Calculated properties

InAlP₂S₈ (#16) was studied in r2SCAN+rVV10, where its mean Bader charge (In) equals 1.36 e, its mean Bader charge (Al) equals 2.36 e, its mean Bader charge (P) equals 1.45 e and its mean Bader charge (S) equals -0.83 e.
Mg₉InGa₂ (#123) was studied in r2SCAN, where its mean Bader charge (Mg) equals 1.15 e, its mean Bader charge (In) equals -3.18 e and its mean Bader charge (Ga) equals -3.60 e.
ZrRu₂P₂ (#139) was studied in r2SCAN, where its mean Bader charge (Zr) equals 1.73 e, its mean Bader charge (Ru) equals -0.36 e and its mean Bader charge (P) equals -0.51 e.
Within r2SCAN, SrRuO3 (P21/m) is found to have a mean Bader charge (Sr) of 1.61 e, a mean Bader charge (Ru) of 1.74 e and a mean Bader charge (O) of -1.12 e.
KNO2 (P21/c) was studied in r2SCAN, where its mean Bader charge (K) equals 0.89 e, its mean Bader charge (N) equals 0.47 e and its mean Bader charge (O) equals -0.68 e.
Within r2SCAN, Ca₂NiPt₄Si₃ (#115) is found to have a mean Bader charge (Ca) of 1.44 e, a mean Bader charge (Ni) of 0.13 e, a mean Bader charge (Pt) of -1.48 e and a mean Bader charge (Si) of 0.98 e.
germanium monosulfide (#38) was studied in r2SCAN+rVV10, where its mean Bader charge (Ge) equals 0.83 e and its mean Bader charge (S) equals -0.83 e.
Within r2SCAN+U+rVV10, Tl₃Mg₂MnCl₉ (#164) is found to have a mean Bader charge (Tl) of 0.80 e, a mean Bader charge (Mg) of 1.74 e, a mean Bader charge (Mn) of 1.48 e and a mean Bader charge (Cl) of -0.82 e.
Ba2Rh2Ga3 (P21/c) was studied in r2SCAN, where its mean Bader charge (Ba) equals 1.22 e, its mean Bader charge (Rh) equals -1.09 e and its mean Bader charge (Ga) equals -0.09 e.
MgAg4Al (Amm2) was studied in r2SCAN, where its mean Bader charge (Mg) equals 1.58 e, its mean Bader charge (Ag) equals -0.60 e and its mean Bader charge (Al) equals 0.81 e.
Within r2SCAN, CsPtWO₆ (#74) is found to have a mean Bader charge (Cs) of 0.92 e, a mean Bader charge (Pt) of 1.94 e, a mean Bader charge (W) of 3.17 e and a mean Bader charge (O) of -1.00 e.
Fe₂NiGe₂ (#51) was studied in r2SCAN, where its mean Bader charge (Fe) equals 0.19 e, its mean Bader charge (Ni) equals -0.10 e and its mean Bader charge (Ge) equals -0.14 e.
TaNb₆Sb (#200) was studied in r2SCAN, where its mean Bader charge (Ta) equals -0.30 e, its mean Bader charge (Nb) equals 0.25 e and its mean Bader charge (Sb) equals -1.20 e.
Within r2SCAN, Li4TaNb3O12 (R3) is found to have a mean Bader charge (Li) of 0.91 e, a mean Bader charge (Ta) of 3.02 e, a mean Bader charge (Nb) of 2.88 e and a mean Bader charge (O) of -1.27 e.
LaGaF₆ (#225) was studied in r2SCAN, where its mean Bader charge (La) equals 2.42 e, its mean Bader charge (Ga) equals 2.23 e and its mean Bader charge (F) equals -0.78 e.
Rb5PaSe5 (C2/m) was studied in r2SCAN+rVV10, where its mean Bader charge (Rb) equals 0.78 e, its mean Bader charge (Pa) equals 2.21 e and its mean Bader charge (Se) equals -1.22 e.
CoIrGaAl (#99) was studied in r2SCAN, where its mean Bader charge (Co) equals -0.95 e, its mean Bader charge (Ir) equals -1.72 e, its mean Bader charge (Ga) equals 0.51 e and its mean Bader charge (Al) equals 2.16 e.
Within r2SCAN+rVV10, silver dichloride (#12) is found to have a mean Bader charge (Ag) of 0.83 e and a mean Bader charge (Cl) of -0.42 e.
Within r2SCAN, Pd₃PtCu₃ (#148) is found to have a mean Bader charge (Pd) of -0.11 e, a mean Bader charge (Pt) of -0.44 e and a mean Bader charge (Cu) of 0.26 e.
Ca₂NiPtO₆ (#12) was studied in r2SCAN+U, where its mean Bader charge (Ca) equals 1.62 e, its mean Bader charge (Ni) equals 1.41 e, its mean Bader charge (Pt) equals 1.90 e and its mean Bader charge (O) equals -1.09 e.
Within r2SCAN+rVV10, Fr₄HgSb₂ (#166) is found to have a mean Bader charge (Fr) of 0.69 e, a mean Bader charge (Hg) of -0.49 e and a mean Bader charge (Sb) of -1.13 e.
PtScF₇ (#14) was studied in r2SCAN, where its mean Bader charge (Pt) equals 2.11 e, its mean Bader charge (Sc) equals 2.31 e and its mean Bader charge (F) equals -0.63 e.
luzonite-type Ga₀.₇₅Al₀.₂₅As was studied in r2SCAN, where its mean Bader charge (Ga) equals 0.77 e, its mean Bader charge (Al) equals 2.08 e and its mean Bader charge (As) equals -1.10 e.
Within r2SCAN, Ti₄Ta₂Nb (#2) is found to have a mean Bader charge (Ti) of 0.56 e, a mean Bader charge (Ta) of -0.83 e and a mean Bader charge (Nb) of -0.57 e.
Within r2SCAN, Fe₃Co (#65) is found to have a mean Bader charge (Fe) of 0.09 e and a mean Bader charge (Co) of -0.26 e.
C17H21BrO (P21) was studied in r2SCAN+rVV10, where its mean Bader charge (C) equals 0.05 e, its mean Bader charge (H) equals 0.02 e, its mean Bader charge (O) equals -1.13 e and its mean Bader charge (Br) equals -0.11 e.
Within r2SCAN+rVV10, Cr2ZrO8 (P-3m1) is found to have a mean Bader charge (Cr) of 2.24 e, a mean Bader charge (Zr) of 2.77 e and a mean Bader charge (O) of -0.91 e.
Sc₁₂MgCo₅ (#71) was studied in r2SCAN, where its mean Bader charge (Sc) equals 1.13 e, its mean Bader charge (Mg) equals -1.44 e and its mean Bader charge (Co) equals -2.20 e.
Within r2SCAN+rVV10, Tl₃Ce₂YS₆ (#12) is found to have a mean Bader charge (Tl) of 0.60 e, a mean Bader charge (Ce) of 1.87 e, a mean Bader charge (Y) of 2.02 e and a mean Bader charge (S) of -1.26 e.
Within r2SCAN+rVV10, Cs₂ZrI₄Cl₂ (#12) is found to have a mean Bader charge (Cs) of 0.84 e, a mean Bader charge (Zr) of 2.20 e, a mean Bader charge (I) of -0.62 e and a mean Bader charge (Cl) of -0.70 e.
Within r2SCAN, LaZrNi₂P₂ (#164) is found to have a mean Bader charge (La) of 1.48 e, a mean Bader charge (Zr) of 1.76 e, a mean Bader charge (Ni) of -0.45 e and a mean Bader charge (P) of -1.17 e.
BaAuZn (#71) was studied in r2SCAN, where its mean Bader charge (Ba) equals 1.27 e, its mean Bader charge (Au) equals -1.07 e and its mean Bader charge (Zn) equals -0.20 e.